Simulation summary

hydroxylated β-Ga2O3(010) (5.8 terminal and 5.8 bridging OH/nm²) after adsorption of 4.4 HCl/nm², 1.37 nm² surface cell by RPBE//r²SCAN+rVV10 -> shift of the vacuum level from the unmodified surface (against the potential deep in the slab) 1.16 eV
gas-phase dissociative electron attachment e⁻ + InH2(NEtMe) → InH2 + NEtMe⁻ by ωB97M-V//ωB97X-D3(BJ) (remark: not checked against measurements) -> thermochemical threshold energy at 0 K 2.10 eV
bare W(110), reaction CH3S* → CH3* + S* at a full inhibitor layer of methanethiol (bound by MeSH → CH3S* + ½ H2; 8.1 per nm²), 1.48 nm² cell by rev-vdW-DF2//r²SCAN+rVV10 (remark: r2SCAN+rVV10 missed its lab check on layers' densities and losses; other bonds change too; the products may lie far above their lowest places) -> reaction energy (to the adsorbed products) 0.19 eV
the reaction Ir(CH2CHCH2)2* → Ir(CH2CHCH2)(CH2CCH2)* + H* on Si-terminated IrSi(011) (axes b < a < c) by rev-vdW-DF2 (remark: this method missed its lab check) -> activation barrier from the adsorbed reactant 0.91 eV
amorphous indium gallium oxide with an atomic In:Ga ratio of 2:1, In atom (with a share of the trapped electrons; neighbours O at 2.07, 2.18, 2.27 and 2.62 Å; nearest metal In at 2.78 Å; 2.53 Å from the defect) at interstitial H (charge -1; as a hydroxyl; nearest metals Ga at 2.4 Å, In at 2.5 Å, Ga at 2.6 Å, In at 2.6 Å and In at 2.7 Å) by r2SCAN meta-GGA (remark: not checked against measurements; a learned potential made the glass; metals trap two of the electrons, and in HSE06 such forms are almost never as stable as charge +1; without the cell's charged background, about 0.2 eV higher per unit of positive charge; with the core hole its sign may differ) -> initial-state In 1s binding-energy shift (relative to its element's mean in the defect-free film) 0.20 eV, initial-state In 1s binding-energy shift (relative to the same atom without the defect) 0.36 eV
amorphous In-Ga-Zn oxide (In:Ga:Zn = 2:1:2), O atom (bonded to 2 In, 1 Ga and 1 Zn; 2.27 Å from the defect) at interstitial H (charge +1; as a hydroxyl; nearest metals Ga at 2.3 Å, Zn at 2.4 Å, Ga at 2.5 Å, Ga at 2.9 Å and In at 3.3 Å) by LAK on r²SCAN geometries (remark: such values missed their lab check; a learned potential made the glass; includes a lasting rearrangement of the glass) -> quadrupole coupling C_Q of ¹⁷O -2.19 MHz
SiClI3* dissociation to SiI3* + Cl* on the NiSi(111) surface exposing both Ni and Si by rev-vdW-DF2 (remark: this method missed its lab check; the path may rise further; a lower path, on which other bonds change too, may exist; only an estimate, as no saddle converged) -> activation barrier from the adsorbed reactant 0.36 eV, energy of the transition state relative to the gas-phase reactant -0.41 eV
the gas-phase dissociative ionization e⁻ + nPrCOOH → CH3CH2CHC(O)OH⁺ (rearranged) + H + 2 e⁻, parent molecule: butyric acid by r²SCAN-D4//ωB97X-D3(BJ) -> thermochemical threshold energy at 0 K 10.44 eV
the gas-phase dissociative ionization e⁻ + AlMe2(OSiH3) → AlMe2 + SiH3O⁺ (rearranged) + 2 e⁻ by r²SCAN-D4//ωB97X-D3(BJ) (remark: not checked against measurements) -> thermochemical threshold energy at 0 K 12.03 eV
oxygen vacancy near the a-HfO2/a-InGaZnO4 interface, 2.6 Å into the amorphous InGaZnO4 from interface 2, total charge +2, reaction: H in the O vacancy + H on a nearby anion → the vacancy + H2 by HSE06 hybrid DFT (remark: one path at one site in one model; the end was held apart, and is no minimum; the H2 is bound to the site; not checked against measurements) -> reaction energy (final less initial state) 1.70 eV
fluorinated α-Al2O3(0001), with 15.3 bridging F per nm², after replacing 2.2 O per nm² by 2 F each, removal of one surface atom as AlF3(g), 1.37 nm² cell by RPBE//r²SCAN+rVV10 (remark: not checked against measurements; a rebuilt layer, which a real surface needn't reach; an upper bound) -> removal energy (at the easiest site found, with any ligands taken from the surface) 1.85 eV
substitutional Si_(1−x)Ga_x (Fd-3m, x = 3.12%, [Ga] = 1.5×10²¹ cm⁻³), neutral dopants in a periodic supercell, undoped r2SCAN lattice parameters, without SOC by HSE06 on r²SCAN geometries (remark: this method missed its lab check) -> calculated change in the band gap on doping (between the host-like band edges) -0.129 eV
monolayer GaSe-type AlS on a polar monolayer of CuInP2S6, √3×√3 on 1×1 cells, rotated by 30°, the polar layer strained to fit, the polar layer's dipole away from GaSe-type AlS, which lies on its side without the Cu by optB86b-vdW (remark: not checked against measurements) -> interlayer binding energy 19.57 meV/Å², interlayer spacing between the facing atomic planes 3.170 Å, electrostatic potential step (vacuum above minus below) -0.404 V
amorphous In-Ga-Zn oxide (In:Ga:Zn = 2:3:1), 36 Ga atoms, defect-free, quenched sample 1 by r2SCAN meta-GGA (remark: not checked against measurements; a learned potential made the glass) -> standard deviation over atoms of the initial-state Ga 1s shift 0.24 eV, lowest initial-state Ga 1s binding-energy shift (relative to their mean) -0.55 eV, highest initial-state Ga 1s binding-energy shift (relative to their mean) 0.42 eV
gas-phase Ir(PF3)⁺ production via e⁻ + Ir(CO)(PF3) → Ir(PF3)⁺ + CO + 2e⁻ by B2GP-PLYP-D3(BJ)//ωB97X-D3(BJ) (remark: not checked against measurements) -> thermochemical threshold energy at 0 K 10.51 eV
diamond cubic Si, complex formed by a Bi substitutional and interstitial N, charge 0, atom: Si with 1 N at 1.77 Å, 3 Si at 2.28 to 2.34 Å and 1 Bi at 2.83 Å, 1.8 Å from the defect by r²SCAN ΔSCF (remark: such values missed their lab check; one k-point can split like atoms by about 0.3 eV; the frozen core may make Si's shifts 10 to 20% too large) -> core-level Si 2p binding-energy shift (relative to the perfect crystal) 0.40 eV, initial-state part of the Si 2p shift (relative to the perfect crystal) 0.38 eV, final-state (screening) part of the Si 2p shift (relative to the perfect crystal) 0.02 eV